PBEsol ΔSCF on r²SCAN+rVV10 geometries run on uncovered (111) face of platinum, surface Pt atom (bonded to 9 Pt, and to O of the adsorbate; 0.1 Å above the adsorbate-free surface's top heavy atom) beside intact adsorbed acetic acid, adsorbed at a surface density of 0.94 × 10¹⁴ per cm² finished: Pt 4f7/2 core-level binding energy relative to EF (calibrated against one experimental peak) = 71.07 eV, Pt 4f7/2 core-level shift with respect to the substrate line = 0.01 eV